Computed values

Compound, Space group, Theory, Volumetric mass density [g/cm^3], Energy above the convex hull of competing phases [meV/atom], Cohesive energy per atom [eV per atom], N(EF) [per eV per atom], expt.
Ni2Te3, P63/mmc, DFT-r2SCAN, 7.60, 25, 3.42, 0.57, "NiTe1.5 (alloy): density = 7.87 g/cm³ (powder, X-ray density)"